HSE06 + transition-state theory with a kT/h prefactor gives a near-interface Ga dangling bond with three N back-bonds at SiO2 on both polar faces of GaN (0.7 Å into the GaN from interface 1, the Ga face, (0001), of GaN against SiO2, total charge 0, reaction: Ga-H + H′2 → Ga-H′ + HH′) (remark: one path at one site in one model; an end point may not be fully relaxed; more than one step, with one saddle converged; not checked against measurements) a log10 of the zero-point-corrected forward rate per second (at 125 °C) of 5.1 and a log10 of the zero-point-corrected forward rate per second (at 400 °C) of 8.5.
RPBE + transition-state theory with a kT/h prefactor predicts that an O vacancy near the SiO2/4H-SiC interface on the polar basal-plane faces (0.4 Å into the amorphous SiO2 from interface 2, the C face, (000-1), of 4H-SiC against SiO2, total charge 0, reaction: Si-C + H2O → Si-OH + H-C) (remark: one path at one site in one model; not checked against measurements) has a log10 of the zero-point-corrected forward rate per second (at 125 °C) of 10.6, a log10 of the zero-point-corrected forward rate per second (at 400 °C) of 11.8, a log10 of the zero-point-corrected reverse rate per second (at 125 °C) of -26.9 and a log10 of the zero-point-corrected reverse rate per second (at 400 °C) of -10.4.
HISS + transition-state theory with a kT/h prefactor gives a regular Al-O bond near the interface of amorphous Al2O3 on amorphous In3GaZn2O8 (0.0 Å into the amorphous Al2O3 from interface 1, total charge 0, reaction: among the atoms of Al-O + HF, a step that breaks Zn-O, Zn-O, O-H, O-Al and Al-O and forms Ga-O, Zn-O, Zn-O, Zn-O, O-H and Al-O) (remark: one path at one site in one model; a more direct path may be much lower; may include a change elsewhere in the stack; not checked against measurements) a log10 of the zero-point-corrected forward rate per second (at 125 °C) of 6.7, a log10 of the zero-point-corrected forward rate per second (at 400 °C) of 9.4, a log10 of the zero-point-corrected reverse rate per second (at 125 °C) of 4.0 and a log10 of the zero-point-corrected reverse rate per second (at 400 °C) of 7.9.
r2SCAN + transition-state theory with a kT/h prefactor gives V_O near the a-SiO2/a-InGaZnO4 interface (0.3 Å into the amorphous SiO2 from interface 1, total charge 0, reaction: the O vacancy + H2 → 2 H on its cations) (remark: one path at one site in one model; may include a change elsewhere in the stack; not checked against measurements) a log10 of the zero-point-corrected forward rate per second (at 125 °C) of -2.7, a log10 of the zero-point-corrected forward rate per second (at 400 °C) of 3.9, a log10 of the zero-point-corrected reverse rate per second (at 125 °C) of -13.9 and a log10 of the zero-point-corrected reverse rate per second (at 400 °C) of -2.7.
HISS + transition-state theory with a kT/h prefactor predicts that regular O atom near the a-HfO2/a-InGa3Zn2O8 interface (1.7 Å into the amorphous InGa3Zn2O8 from interface 2, total charge +1, reaction: O-H → H on another O, sought towards the channel's middle) (remark: one path at one site in one model; not checked against measurements) has a log10 of the zero-point-corrected forward rate per second (at 125 °C) of 7.5, a log10 of the zero-point-corrected forward rate per second (at 400 °C) of 9.9, a log10 of the zero-point-corrected reverse rate per second (at 125 °C) of -0.7 and a log10 of the zero-point-corrected reverse rate per second (at 400 °C) of 5.1.
HSE06 + transition-state theory with a kT/h prefactor gives a regular As-As bond near the interface of Al2O3 on As-terminated In0.5Ga0.5As(001) (1.2 Å into the In0.5Ga0.5As from interface 1, the upper As-terminated (001) face of In0.5Ga0.5As against Al2O3, total charge 0, reaction: among the atoms of As-As + H2, a step that breaks As-As and H-H and forms As-H and As-H) (remark: one path at one site in one model; a more direct path may be much lower; not checked against measurements) a log10 of the zero-point-corrected forward rate per second (at 125 °C) of 0.3, a log10 of the zero-point-corrected forward rate per second (at 400 °C) of 5.7, a log10 of the zero-point-corrected reverse rate per second (at 125 °C) of 4.9 and a log10 of the zero-point-corrected reverse rate per second (at 400 °C) of 8.4.
LC-ωPBE + transition-state theory with a kT/h prefactor predicts that three-coordinated Si defect (2 × Si, 1 × O neighbors) near the interface of Si(001) with a SiO2/HfO2 stack, SiO2 next to the Si (0.6 Å into the Si from interface 1, the upper (001) face of Si against SiO2, total charge 0, reaction: Si• + HCl → Si-Cl + H) (remark: one path at one site in one model; the released atom ends up bonded, not free; not checked against measurements) has a log10 of the zero-point-corrected forward rate per second (at 125 °C) of 6.4 and a log10 of the zero-point-corrected forward rate per second (at 400 °C) of 9.3.
r2SCAN+rVV10 + transition-state theory with a kT/h prefactor predicts that an O vacancy near the interface of amorphous Al2O3 on β-Ga2O3(-201) (1.1 Å into the β-Ga2O3 from interface 1, total charge 0, reaction: the O vacancy + H2 → 2 H on its cations) (remark: one path at one site in one model; not checked against measurements) has a log10 of the zero-point-corrected forward rate per second (at 125 °C) of 10.9, a log10 of the zero-point-corrected forward rate per second (at 400 °C) of 12.0, a log10 of the zero-point-corrected reverse rate per second (at 125 °C) of -3.9 and a log10 of the zero-point-corrected reverse rate per second (at 400 °C) of 3.2.
HSE06 + transition-state theory with a kT/h prefactor gives an ordinary Si-Si bond near the interface between SiO2 and Si(001) (model 3) (1.6 Å into the Si from interface 1, total charge 0, reaction: Si-Si + HF → Si-F + H-Si) (remark: one path at one site in one model; an end point may not be fully relaxed; not checked against measurements) a log10 of the zero-point-corrected forward rate per second (at 125 °C) of -9.3, a log10 of the zero-point-corrected forward rate per second (at 400 °C) of 0.0, a log10 of the zero-point-corrected reverse rate per second (at 125 °C) of -11.8 and a log10 of the zero-point-corrected reverse rate per second (at 400 °C) of -1.4.
r2SCAN + transition-state theory with a kT/h prefactor gives V_O near the a-ZrO2/a-SiO2 interface (5.4 Å into the amorphous SiO2 from interface 1, total charge 0, reaction: Si-Si + H2 → Si-H + H-Si) (remark: one path at one site in one model; may include a change elsewhere in the stack; not checked against measurements) a log10 of the zero-point-corrected forward rate per second (at 125 °C) of -16.6, a log10 of the zero-point-corrected forward rate per second (at 400 °C) of -4.3, a log10 of the zero-point-corrected reverse rate per second (at 125 °C) of -14.2 and a log10 of the zero-point-corrected reverse rate per second (at 400 °C) of -2.9.
LC-ωPBE + transition-state theory with a kT/h prefactor gives the •Si≡C3 defect near the Al2O3/4H-SiC(0001) interface (0.8 Å into the 4H-SiC from interface 1, the Si face, (0001), of 4H-SiC against Al2O3, total charge 0, reaction: Si• + HF → Si-F + H) (remark: one path at one site in one model; a route with other bond changes is lower; not checked against measurements) a log10 of the zero-point-corrected forward rate per second (at 125 °C) of 1.6, a log10 of the zero-point-corrected forward rate per second (at 400 °C) of 6.4, a log10 of the zero-point-corrected reverse rate per second (at 125 °C) of 1.7 and a log10 of the zero-point-corrected reverse rate per second (at 400 °C) of 6.5.
r2SCAN+rVV10 + transition-state theory with a kT/h prefactor predicts that V_O near the a-Al2O3/a-InGa3Zn2O8 interface (5.1 Å into the amorphous Al2O3 from interface 2, total charge 0, reaction: the O vacancy + H2 → 2 H on its cations) (remark: one path at one site in one model; the reactants have a lower arrangement; not checked against measurements) has a log10 of the zero-point-corrected forward rate per second (at 125 °C) of 3.3 and a log10 of the zero-point-corrected forward rate per second (at 400 °C) of 7.5.
HSE06 + transition-state theory with a kT/h prefactor predicts that regular O atom near the a-HfO2/a-InGaZnO4 interface (5.6 Å into the amorphous HfO2 from interface 2, total charge +1, reaction: among the atoms of O-H, a step that breaks O-H and forms Zn-O, Hf-O, Hf-H and O-H) (remark: one path at one site in one model; a more direct path may be much lower; not checked against measurements) has a log10 of the zero-point-corrected forward rate per second (at 125 °C) of 0.0, a log10 of the zero-point-corrected forward rate per second (at 400 °C) of 5.5, a log10 of the zero-point-corrected reverse rate per second (at 125 °C) of -5.4 and a log10 of the zero-point-corrected reverse rate per second (at 400 °C) of 2.3.
HISS + transition-state theory with a kT/h prefactor gives an N-Ga2Al dangling bond near the polar Al0.25Ga0.75N/Si3N4 interfaces (0.9 Å into the Al0.25Ga0.75N from interface 2, the N face, (000-1), of Al0.25Ga0.75N against Si3N4, total charge 0, reaction: N• + H2 → N-H + H) (remark: one path at one site in one model; the released atom ends up bonded, not free; an end point may not be fully relaxed; more than one step, with one saddle converged; not checked against measurements) a log10 of the zero-point-corrected forward rate per second (at 125 °C) of 9.5 and a log10 of the zero-point-corrected forward rate per second (at 400 °C) of 11.1.
HSE06 + transition-state theory with a kT/h prefactor predicts that V_O near the a-HfO2/a-InGaZn4O7 interface (0.2 Å into the amorphous HfO2 from interface 1, total charge +2, reaction: H in the O vacancy + H on a nearby anion → the vacancy + H2) (remark: one path at one site in one model; may include a change elsewhere in the stack; not checked against measurements) has a log10 of the zero-point-corrected forward rate per second (at 125 °C) of 1.5, a log10 of the zero-point-corrected forward rate per second (at 400 °C) of 6.4, a log10 of the zero-point-corrected reverse rate per second (at 125 °C) of -1.8 and a log10 of the zero-point-corrected reverse rate per second (at 400 °C) of 4.4.
HISS + transition-state theory with a kT/h prefactor predicts that a Ga dangling bond (backed by two As and one O) near the interface of Al2O3 on Ga-terminated GaAs(001) (0.8 Å into the GaAs from interface 1, the upper cation-terminated (001) face of GaAs against Al2O3, total charge -1, reaction: Ga-H + H in a bond of the channel → bare Ga + H2) (remark: one path at one site in one model; the H2 is bound to the site; an end point may not be fully relaxed; the path dips below its start; not checked against measurements) has a log10 of the zero-point-corrected forward rate per second (at 125 °C) of 0.2 and a log10 of the zero-point-corrected forward rate per second (at 400 °C) of 5.7.